Calculated properties

otherwise H-covered Si(110), reaction GeH4(g) → GeH3* + H* (dissociative adsorption) at two bonded surface atoms (bare Si and bare Si), 1.25 nm² cell by transition-state theory on HSE06-D3(BJ)//r2SCAN+rVV10 with a ωB97M-V cluster correction (remark: r2SCAN+rVV10 missed its lab check on barriers) → log10(rate/s⁻¹) per free site from the gas at 1 Torr, 400 °C 1.3, log10(rate/s⁻¹) per free site from the gas at 1 Torr, 600 °C 1.7, log10(rate/s⁻¹) per free site from the gas at 1 Torr, 800 °C 2.0, log10(rate/s⁻¹) per free site from the gas at 1 Torr, 1000 °C 2.2, base-10 logarithm of the rate constant (s⁻¹) at 400 °C, with the adsorbed state as the initial state 8.2, base-10 logarithm of the rate constant (s⁻¹) at 600 °C, with the adsorbed state as the initial state 9.1